Pb4Cd2Se5Te (P-3m1) / PET-MAD-S 1.6 (machine-learned potential) / Hill-averaged shear modulus G_H 20.29 GPa / Young's modulus (Voigt–Reuss–Hill average) 53.60 GPa / elastic stiffness constant C11 73.62 GPa / elastic stiffness constant C12 37.63 GPa / elastic stiffness constant C13 38.61 GPa / elastic stiffness constant C33 72.59 GPa
zircon ScVO₄ / GGA-PBEsol / Hill-averaged shear modulus G_H 47.08 GPa / Young's modulus (Voigt–Reuss–Hill average) 128.7 GPa / elastic stiffness constant C11 270.8 GPa / elastic stiffness constant C12 85.50 GPa / elastic stiffness constant C13 109.0 GPa / elastic stiffness constant C33 308.3 GPa
Ti₂Rh (I4/mmm, tetragonal) / PET-OMAD-S (machine-learned potential) / Hill-averaged shear modulus G_H 71.07 GPa / Young's modulus (Voigt–Reuss–Hill average) 185.1 GPa / elastic stiffness constant C11 231.7 GPa / elastic stiffness constant C12 133.0 GPa / elastic stiffness constant C13 113.7 GPa / elastic stiffness constant C33 222.0 GPa
CaNb₂O₆ (C2/m, monoclinic) / GGA-PBEsol / Hill-averaged shear modulus G_H 49.87 GPa / Young's modulus (Voigt–Reuss–Hill average) 128.4 GPa / Hill-averaged Poisson ratio 0.287 / longitudinal acoustic velocity (polycrystalline average) 6.194 km/s / polycrystalline shear wave velocity 3.384 km/s
LiAlC (F-43m) / PET-OMat-S (machine-learned potential) / Hill-averaged shear modulus G_H 121.8 GPa / Young's modulus (Voigt–Reuss–Hill average) 274.7 GPa / elastic stiffness constant C11 338.4 GPa / elastic stiffness constant C12 15.43 GPa / elastic stiffness constant C44 100.7 GPa / Hill-averaged Poisson ratio 0.128
MgZn4S4Te (P1) / SevenNet-l3i5 (machine-learned potential) / Hill-averaged shear modulus G_H 22.94 GPa / Young's modulus (Voigt–Reuss–Hill average) 61.03 GPa / frequency of the highest optical mode at Γ in the computed cell 335.4 1/cm / mixing enthalpy with respect to I4̄ Zn₅S₄Te and I4̄ Mg₅S₄Te 6.061 meV/atom / Hill-averaged Poisson ratio 0.330 / longitudinal acoustic velocity (polycrystalline average) 4.761 km/s
Y₃LuGa₄ (Cm, monoclinic) / MACE-MPA-0 (machine-learned potential) / Hill-averaged shear modulus G_H 34.85 GPa / Young's modulus (Voigt–Reuss–Hill average) 87.24 GPa / frequency of the highest optical mode at Γ in the computed cell 172.3 1/cm / Hill-averaged Poisson ratio 0.252 / longitudinal acoustic velocity (polycrystalline average) 4.081 km/s / polycrystalline shear wave velocity 2.351 km/s
InGe₂NbO₈ (I4̄m2, tetragonal) / GGA-PBEsol / Hill-averaged shear modulus G_H 77.38 GPa / Young's modulus (Voigt–Reuss–Hill average) 206.2 GPa / elastic stiffness constant C11 342.1 GPa / elastic stiffness constant C12 89.89 GPa / elastic stiffness constant C13 143.5 GPa
Ga₆As₅N (P31m, trigonal) / SOGGA / Hill-averaged shear modulus G_H 45.76 GPa / Young's modulus (Voigt–Reuss–Hill average) 115.8 GPa / frequency of the highest optical mode at Γ in the computed cell 539.9 1/cm / mixing enthalpy with respect to P63mc GaN and P63mc GaAs 75.40 meV/atom / Hill-averaged Poisson ratio 0.266 / Vickers hardness (empirical model) 6.910 GPa
Ba₂SrIn₂As₄ (C2/m, monoclinic) / GGA-PBEsol / Hill-averaged shear modulus G_H 20.53 GPa / Young's modulus (Voigt–Reuss–Hill average) 52.70 GPa / Hill-averaged Poisson ratio 0.284 / longitudinal acoustic velocity (polycrystalline average) 3.469 km/s / polycrystalline shear wave velocity 1.907 km/s / Debye characteristic temperature from elastic data 205.6 K
LiBiCl₆ (P312, trigonal) / PET-MAD-S 1.6 (machine-learned potential) / Hill-averaged shear modulus G_H 7.53 GPa / Young's modulus (Voigt–Reuss–Hill average) 19.46 GPa / elastic stiffness constant C11 32.06 GPa / elastic stiffness constant C12 9.66 GPa / elastic stiffness constant C13 5.42 GPa / elastic stiffness constant C33 35.17 GPa
YAuSSe (Cmm2, orthorhombic) / GGA-PBEsol / Hill-averaged shear modulus G_H 29.12 GPa / Young's modulus (Voigt–Reuss–Hill average) 76.40 GPa / Hill-averaged Poisson ratio 0.312 / longitudinal acoustic velocity (polycrystalline average) 3.755 km/s / polycrystalline shear wave velocity 1.965 km/s